Simulation summary

The (100) surface plane of gallium orthoniobate (space group C2/m) (t_film = 17.9 Å) was studied in RPBE, where its computed bandgap equals 3.35 eV.
The (11-20) surface plane of CuPt-ordered InGaP2 (space group R3m) (t_film = 6.1 Å) was studied in HSE06@PBE, where its computed bandgap equals 1.21 eV. In the lab, bulk Ga0.5In0.5P (CuPt-ordered, R3m) shows a band gap of 1.85 eV (298 K, ordered alloy, smallest gap observed).
Within PW91, a (100) film of TaWGe2Si2 (about 8 Å thick, orientation given in the ordered crystal's axes, with carbon in place of the outermost germanium) is found to have a computed bandgap of 0.00 eV.
Within DFT-HSE06, Al6As4SbP (space group Cm) is found to have a computed bandgap of 1.94 eV.
Within DFT-PBE, ZrTiVN3 (space group P3m1) is found to have a computed bandgap of 0.00 eV.
The (001) surface plane of magnesium hafnium oxide (MgHf2O5) (space group Cmcm) (t_film = 15.5 Å) was studied in HSE06@PBE, where its computed bandgap equals 5.20 eV.
Within HSE06@PBE, K2SbNbO6 (space group Fm-3m) is found to have a computed bandgap of 3.88 eV.
The (001) surface of α-MgH2 (space group P42/mnm) (9.0 Å film) was studied in r²SCAN+D4, where its computed bandgap equals 4.05 eV.